monoclinic GaAlAs₂Sb₄ [Cm] / PBEsol / formation energy from the elements: 0.0 eV/atom
Pb2Sn2S3Se [Cm] / SevenNet-l3i5 (machine-learned potential) (remark: without LO-TO splitting) / highest optical phonon frequency at Γ: 214 cm^-1
rhombohedral KAlC₂O₆ [R3̄] / r2SCAN (remark: without LO-TO splitting) / highest optical phonon frequency at Γ: 1455 cm^-1
ilmenite-type MnNiO₃, biaxial ε_∥ = -1%, (0001) plane / PBEsol+DMFT / maximum dynamically screened moment of a d shell in the paramagnetic state: 2.921 μB / maximum equal-time d-shell moment: 3.111 μB
tetragonal Ta₃FeRh₂ [P4/mmm], cell parameters taken from Hf₃FeRh₂ / OFR2 / magnetization M: 0.2 Bohr magnetons per atom
tetragonal ordered MgS₀.₅Se₀.₅ [I4₁/amd], under an applied pressure of 2 GPa / r2SCAN / a: 5.298 Å / c-axis length: 10.58 Å / ρ: 3.571 g/cm³ / nearest-neighbor distance averaged over all atoms: 2.584 Å / average of the 6 shortest interatomic distances from the Mg site: 2.648 Å
tetragonal VIr₃Al₂ [P4/mmm] / r2SCAN / near-Fermi-level density of states (DOS, window half-width ≈ 0.4 eV): 0.419 states/eV per atom / maximum phonon frequency at Γ (simulation cell): 403.4 cm^-1
monoclinic Sc₂AlN₃ [P2/m] / LDA / formation energy from the elements: -2.0 eV/atom
orthorhombic SrZnInSi₂ [Imm2] / N12 / cell volume per atom: 20 Å³ per atom
monoclinic Al₂S₂ClBr [Cm], biaxial ε_∥ = +2.4%, (010) plane / r2SCAN+D3(BJ) / lowest optical phonon frequency at Γ (imaginary shown as negative): 51.65 cm^-1
tetragonal Zr₄AuIn₃ [P4/mmm] / PBEsol / resistivity ρ at 300 K: 24 μΩ-cm
tetragonal ordered Sn₀.₁₂₅Ge₀.₇₅Si₀.₁₂₅ [I4̄], biaxial ε_∥ = +2%, (001) plane / GFN1-xTB (tight binding) / strain energy per atom: 6.002 meV/atom / average in-plane stress (tensile positive): 1.917 GPa
ZrCu2Ge2 [Fmmm] / r2SCAN+SOC / calculated bandgap energy: 0.0 eV
cubic Co₇Al [Fm3̄m] / SCAN (remark: doubtful: it includes the strain energy of another functional's geometry) / formation energy from the elements: -0.2 eV/atom
TiCu7 [Fm-3m], on the lattice of TiIr7 / r2SCAN+rVV10 / near-Fermi-level density of states (DOS, window half-width ≈ 0.2 eV): 0.783 states/eV per atom / spin polarization P close to the Fermi level: 46.72 %
Ag2Cu3Zn [P4/mmm] / r2SCAN / a: 2.788 Å / c-axis length: 10.61 Å / ρ: 9.494 g/cm³ / nearest-neighbor distance averaged over all atoms: 2.617 Å
orthorhombic VSi₂ [Fddd] / HSE06 / calculated bandgap energy: 0.0 eV; vs measured: VSi2 (P6222): band gap 0 eV (a metal, no gap)
rhombohedral BaRhAs₂ [R3̄m] / r2SCAN / near-Fermi-level density of states (DOS, window half-width ≈ 0.2 eV): 0.418 states/eV per atom / average Fermi velocity: 5.511 10⁵ m/s / direction-averaged ω_p: 3.971 eV / intraband plasma frequency ω_p (E ∥ ab): 4.423 eV / intraband plasma frequency ω_p (E ∥ c): 2.863 eV / ρ_0λ averaged over transport directions: 19.20 10⁻¹⁶ Ω m²
monoclinic LiHBrI [Pm] / LDA / calculated lowest direct band-gap energy E_dir: 3.555 eV
monoclinic MgPt₂Si₂ [C2/m] / r2SCAN / near-Fermi-level density of states (DOS, window half-width ≈ 0.2 eV): 0.259 states/eV per atom / direction-averaged ω_p: 4.539 eV / ρ_0λ averaged over transport directions: 17.69 10⁻¹⁶ Ω m²
cubic PtAlSn [F4̄3m] / LDA / excess enthalpy over a mechanical mixture of Fm3̄m PtSn₂ and Fm3̄m PtAl₂: 9.844 meV/atom
SnSiO4 [Cmmm], +4.5% shear strain between [001] and [010] / r2SCAN (remark: without LO-TO splitting) / highest optical phonon frequency at Γ: 860 cm^-1
rhombohedral ordered W₀.₅Mo₀.₅O₃ [R3m] / N12 / VRH shear modulus G: 40.61 GPa / polycrystalline Young's modulus (Hill): 110.8 GPa / elastic stiffness c11: 207.7 GPa / elastic stiffness c12: 110.2 GPa / elastic stiffness c13: 97.41 GPa
AlNi2Cu3 [P6/mmm] / AM05 / cell volume per atom: 12 Å³ per atom
trigonal InGaNBi [P3m1] / rMS-RPBEl / cell volume per atom: 23 Å³ per atom
tetragonal Cs₅AuO₂Se [P4/mmm] / GW (G₀W₀@HSE06) / calculated bandgap energy: 2.4 eV
triclinic Cs₂Hg₃Ti₂S₈ [P1̄] / MACE-MPA-0 (machine-learned potential) / cell volume per atom: 31 Å³ per atom
tetragonal Sc₂MnAuC [P4/mmm], under an applied pressure of 4 GPa / PBEsol+SOC (remark: not the ground state) / magnetization M: 0.4 Bohr magnetons per atom
monoclinic Cd₃PBrI₂ [Pm], uniaxial [010] strain of +1.5% / r2SCAN / strain energy per atom: 0.858 meV/atom / uniaxial stress (tension positive): 0.514 GPa
monoclinic Na₅BiF₈ [C2/m] / HSE06+BSE / binding energy of the lowest Q = 0 exciton: 2.413 eV / lowest bright exciton energy: 4.024 eV / n_BSE(589 nm): 1.547
orthorhombic RbBa₂TaO₅ [Immm], biaxial ε_∥ = -0.8%, (010) plane / SevenNet-l3i5+D3(BJ) (machine-learned potential) / cell volume per atom: 18 Å³ per atom
orthorhombic Pb₃Si₂C₃ [Fmm2] / PBEsol / formation energy from the elements: 0.8 eV/atom